Computed values

HSE06@PBE predicts that Sn4SSe7 (Pm) has a calculated E$_{g}$^dir of 1.361 eV. rev-vdW-DF2 predicts that AlN (aluminum nitride) (P6$_{3}$/mmc, #194) has a hole conductivity effective mass (directional harmonic mean) of 1.937 m₀.